L10 TiAl(101) / 2.9 O atoms per nm² / L10 TiAl(101) junction, lower layer first, close-packed directions parallel, aligned electrodes | r2SCAN meta-GGA (remark: an idealized interface) | shortest O-Al distance 1.95 Å | shortest O-Ti distance 2.02 Å